Computed values

crystal	theory	plasma energy in r2SCAN [eV]
rock-salt scandium antimonide	the bands' velocities (r2SCAN, with PBEsol's spin-orbit correction)	2.58